Simulation summary

gas-phase reaction Al(CH3)2Cl + HCOOH → Al(HCOO)(CH3)2 + HCl; transition-state theory with Eckart tunneling on ωB97M-V//ωB97X-D3(BJ) (remark: this method missed its lab check on rates; overstated, as the saddle lies below the reactants); log10 of the high-pressure-limit rate constant (cm³ molecule⁻¹ s⁻¹) at 100 °C: -11.9; log10 of the high-pressure-limit rate constant (cm³ molecule⁻¹ s⁻¹) at 200 °C: -12.4; log10 of the high-pressure-limit rate constant (cm³ molecule⁻¹ s⁻¹) at 300 °C: -12.6; log10 of the high-pressure-limit rate constant (cm³ molecule⁻¹ s⁻¹) at 400 °C: -12.7
gas-phase reaction HF + Si(OCH3)(OSiH3)3 → Si(OH)(OSiH3)3 + CH3F, second reactant: a molecular model of a methoxy group; surface modeled: silica; transition-state theory with Eckart tunneling on PBE0-D3(BJ)//ωB97X-D3(BJ) (remark: not checked against measurements); log10 of the high-pressure-limit rate constant (cm³ molecule⁻¹ s⁻¹) at 100 °C: -49.5; log10 of the high-pressure-limit rate constant (cm³ molecule⁻¹ s⁻¹) at 200 °C: -41.9; log10 of the high-pressure-limit rate constant (cm³ molecule⁻¹ s⁻¹) at 300 °C: -36.9; log10 of the high-pressure-limit rate constant (cm³ molecule⁻¹ s⁻¹) at 400 °C: -33.4
the gas-phase protolysis Si(CH3)3(N(CH3)2) + HCl → SiCl(CH3)3 + HN(CH3)2; transition-state theory with Eckart tunneling on r²SCAN-D4//ωB97X-D3(BJ) (remark: the same calculation in ωB97M-V missed its lab check on rates; overstated, as the saddle lies below the reactants); log10 of the high-pressure-limit rate constant (cm³ molecule⁻¹ s⁻¹) at 100 °C: -15.9; log10 of the high-pressure-limit rate constant (cm³ molecule⁻¹ s⁻¹) at 200 °C: -15.6; log10 of the high-pressure-limit rate constant (cm³ molecule⁻¹ s⁻¹) at 300 °C: -15.3; log10 of the high-pressure-limit rate constant (cm³ molecule⁻¹ s⁻¹) at 400 °C: -15.1
the gas-phase protolysis NiCl2 + HCOOH → Ni(HCOO)Cl + HCl; transition-state theory with Eckart tunneling on r²SCAN-D4//ωB97X-D3(BJ) (remark: the same calculation in ωB97M-V missed its lab check on rates; overstated, as the saddle lies below the reactants); log10 of the high-pressure-limit rate constant (cm³ molecule⁻¹ s⁻¹) at 100 °C: -10.4; log10 of the high-pressure-limit rate constant (cm³ molecule⁻¹ s⁻¹) at 200 °C: -10.4; log10 of the high-pressure-limit rate constant (cm³ molecule⁻¹ s⁻¹) at 300 °C: -10.7; log10 of the high-pressure-limit rate constant (cm³ molecule⁻¹ s⁻¹) at 400 °C: -11.0